DFT results

Compound	Case	Theory	Remark	O–O bond length at the defect [Å]
bixbyite In2O3	O_i–Ti_In center, defect charge +2, C1 point symmetry	RPBE at r²SCAN's lattice	further local modes may be missing	1.373